First-principles data

[B3LYP] Cu2CN2 [I4/mmm], under biaxial strain of -2.25% in the (100) plane: theoretical Eg = 2.0 eV